Simulation summary

At the HSE06 level, chromous phosphate (P-1) shows a maximum absolute site-projected moment within Cr spheres of 3.12 μ_B.
According to r2SCAN, La2Rh4ZnGe3 (P-4m2) has a La 5d PDOS per atom integrated over occupied states of 2.1, an occupied La 5d band center relative to the Fermi level of -2.73 eV, a La 4f PDOS per atom integrated over occupied states of 0.2, an occupied La 4f band center relative to the Fermi level of -1.95 eV, a Rh 4d PDOS per atom integrated over occupied states of 8.4 and an occupied Rh 4d band center relative to the Fermi level of -2.72 eV.
At the r2SCAN level, Ni3RuAl4 (P4/mmm) shows an optical dielectric constant (real part, 633 nm) of 0.43 and an imaginary part of the dielectric constant at a wavelength of 633 nm of 14.
At the r2SCAN+U+rVV10 level, TlSrMnCl5 (C2/c) shows an atomic volume of 31.2 Å³/atom.
At the r2SCAN level, RbNa2NbO4 (I-42m) shows a principal EFG component V_zz at the O site of -0.54 ×10²¹ V/m², an asymmetry parameter of the electric field gradient at O of 0.06, an O NQCC (absolute value) of 0.333 MHz and a highest nuclear quadrupole resonance frequency of oxygen of 0.100 MHz.
According to r2SCAN, Y5Rh2O12 (C2/m) has a plasma frequency of 0.92 eV, an rms Fermi velocity ⟨v_F²⟩^(1/2) of 1.28 ×10⁵ m/s, a ρ_0λ product of 80.5 ×10⁻¹⁶ Ω m², a min. plasma freq. of 0.23 eV, a maximum plasma frequency of 1.37 eV and a product of resistivity and electron mean free path along the most favourable axis of 38.7 ×10⁻¹⁶ Ω m².
According to r2SCAN, MnGa2Al6 (P-62m) (remark: metallic, and in good metals electrons carry most of the heat) has a ratio of bulk to shear moduli (K/G) of 2.55, a longitudinal wave speed c_L of 5.58 km s⁻¹, a shear sound velocity of 2.83 km s⁻¹, an average elastic wave velocity v_m of 3.17 km s⁻¹, a characteristic Debye temperature Θ of 378 K and a minimum lattice thermal conductivity κ_min of 1.0 W/mK.
At the r2SCAN+U shifted to the HSE06 gap level, Rb2TlUCl8 (P2/m) shows a long-wavelength refractive index of 1.72, a high-frequency dielectric constant ε_∞ of 2.96, a n(589 nm) of 1.81, a long-wavelength Δn of 0.085, a Δn at 589 nm of 0.099 and a direct-transition absorption onset at α = 1 × 10⁴ cm⁻¹ of 1.47 eV.
At the r2SCAN level, La4Au3Sn (Pmm2) shows a La 5d PDOS per atom integrated over occupied states of 2.1, an occupied La 5d band center relative to the Fermi level of -2.11 eV, a La 4f PDOS per atom integrated over occupied states of 0.2, an occupied La 4f band center relative to the Fermi level of -1.86 eV, an Au 5d PDOS per atom integrated over occupied states of 9.5 and an occupied Au 5d band center relative to the Fermi level of -4.97 eV.
At the r2SCAN+U level, Cr2AsO6 (P42/mnm) (remark: metallic, and in good metals electrons carry most of the heat) shows a ratio of bulk to shear moduli (K/G) of 1.85, a longitudinal wave speed c_L of 8.86 km s⁻¹, a shear sound velocity of 4.96 km s⁻¹, an average elastic wave velocity v_m of 5.52 km s⁻¹, a characteristic Debye temperature Θ of 778 K and a minimum lattice thermal conductivity κ_min of 2.3 W/mK.
According to r2SCAN, SrVF7 (P21/m) has a CBM effective mass of 35.00 m_e.
According to r2SCAN, HfTi2Ru (Immm) has a bare Drude plasma energy of 3.85 eV, a lowest of the three principal unscreened plasma energies of 3.42 eV, a lowest plasmon energy of 9.60 eV, a solar-weighted absorptance of an optically thick sample of 42 %, a luminous transmittance of a 10 nm thick film of 17 % and a spectral width of the indefinite-permittivity range of 0.00 eV.